Computed values

Within ωB97M-V//ωB97X-D3(BJ), gaseous SnF(OH)2 (name: fluorodihydroxotin) is found to have a Sn 5s weight in the hole orbital created by vertical ionization of 35 %, an O 2p weight in the hole orbital created by vertical ionization of 30 %, a Sn 5p weight in the hole orbital created by vertical ionization of 21 %, a F 2p weight in the hole orbital created by vertical ionization of 8 %, a fraction of the vertically ionized orbital outside the occupied free-atom shells of 5 % and a root-mean-square radius of the orbital emptied on vertical ionisation of 1.8 Å.
Within ωB97M-V//ωB97X-D3(BJ), gaseous SnCl(OH)2 (name: chlorodihydroxotin) is found to have a Sn 5s weight in the hole orbital created by vertical ionization of 31 %, an O 2p weight in the hole orbital created by vertical ionization of 26 %, a Sn 5p weight in the hole orbital created by vertical ionization of 22 %, a Cl 3p weight in the hole orbital created by vertical ionization of 15 %, a fraction of the vertically ionized orbital outside the occupied free-atom shells of 4 % and a root-mean-square radius of the orbital emptied on vertical ionisation of 1.9 Å.